Simulation summary

Crystal & Symmetry & Case & Theory & Remark & Result \\
\hline
LaNiGa2 & Cmmm & biaxially strained by +1.5% in the (001) plane & PBE & - & density of states within about 0.2 eV of the Fermi level 0.668 states/eV per atom \\
TlTeCl & - & 2D form & PBE0@PBE & - & theoretical band gap 2.3 eV \\
ordered Cd0.5Zn0.5O & Cm & biaxially strained by -2% in the (001) plane & PBE & - & lattice constant a 12.39 Å; lattice constant b 3.375 Å; lattice constant c 8.462 Å; density 6.079 g/cm³; mean distance to the nearest neighbour 2.061 Å; shortest distance from Cd to its first shell of neighbours 2.162 Å \\
NbCo3 & Pm-3m & at the lattice parameters of NbZn3 & MACE-MPA-0 (machine-learned potential) & - & longitudinal speed of sound in a polycrystal 3.567 km/s; transverse speed of sound in a polycrystal 2.225 km/s; elastic Debye temperature 293.8 K \\
β-GaSe & P6_3/mmc & biaxially strained by -2.25% in the (0001) plane & LDA & - & energy relative to the unstrained cell 9.834 meV/atom; mean in-plane stress, positive in tension -3.058 GPa \\
CaInAs & P6_3/mmc & at the lattice parameters of CaAgAs & PBEsol & doubtful & density of states within about 0.2 eV of the Fermi level 0.489 states/eV per atom \\
ordered Si0.625Ge0.375 & P-43m & - & r2SCANh & - & theoretical smallest direct gap 1.141 eV \\
ordered Sc0.5Ga0.5N & P-4m2 & +4.5% uniaxial strain parallel to [100] & GLLB-SC & - & theoretical smallest direct gap 4.020 eV \\